r2SCAN+rVV10 run on KCuP (P6₃/mmc) finished: calculated band gap = 0.00 eV
r2SCAN+U run on AgMnCl₄ (Fdd2) finished: calculated band gap = 0.00 eV